Calculated properties

When PtAu₂Zn [I4̄m2, No. 119] is calculated with HSE06 hybrid DFT, the density of states within about 0.4 eV of the Fermi energy is 0.211 states/eV per atom.
When an isolated sheet of Hf₃PtSe₈ [C2/m, No. 12] (2-layer-thick film) is calculated with HSE06+D3, the theoretical VBM–CBM gap is 1.1 eV.